Simulation summary

crystal	functional	electron barrier [eV]
GeO₂(110) (rutile type) covered by Co(0001)	r2SCAN+rVV10 with HSE06 band edges	0.66